Computed values

formula  case  functional  remark  result
OH-terminated amorphous HfO2 (6.7 OH nm⁻²)  bis(cyclopentadienyl)dimethylhafnium adsorbed on a full inhibitor layer of trimethoxy(propyl)silane (bound by Si(nPr)(OMe)3 + H* → SiC5H13O2* + CH4O; 2.5 per nm²), less one molecule per cell,, slab cell with a surface area of 1.19 nm²  transition-state theory on r2SCAN+rVV10  not checked against measurements; one patch of a glass that a learned potential made; with estimated vibrations  molecular desorption activation energy from the local Arrhenius slope at 250 °C 0.93 eV; log₁₀ of the Arrhenius prefactor for desorption of the intact molecule, in s⁻¹, at 250 °C 17.8; base-10 logarithm of the rate constant for desorption of the intact molecule in s⁻¹ at 150 °C 6.7; base-10 logarithm of the rate constant for desorption of the intact molecule in s⁻¹ at 250 °C 8.9; base-10 logarithm of the rate constant for desorption of the intact molecule in s⁻¹ at 350 °C 10.3
bare (110) face of molybdenum  tetrakis(dimethylamido)hafnium adsorbed on a full inhibitor layer of aniline (bound by aniline → C6H6N* + ½ H2; 2.6 per nm²), less one molecule per cell,, slab cell with a surface area of 1.54 nm²  transition-state theory on optB88-vdW//r2SCAN+rVV10  not checked against measurements; with estimated vibrations  molecular desorption activation energy from the local Arrhenius slope at 250 °C 1.03 eV; base-10 logarithm of the rate constant for desorption of the intact molecule in s⁻¹ at 150 °C 6.7; base-10 logarithm of the rate constant for desorption of the intact molecule in s⁻¹ at 250 °C 9.1; base-10 logarithm of the rate constant for desorption of the intact molecule in s⁻¹ at 350 °C 10.7